Calculated properties

We ran CAM-B3LYP on In₇Te₁₀ in R32, rhombohedral (at 4.5 GPa) and found that its calculated minimum direct energy gap is 4.292 eV.
We ran DFT (PBEsol) on SrFeSb₂O₆ in R3, rhombohedral (on the lattice of CaFeSb2O6) and found that its net magnetization is 0.4 μB per atom.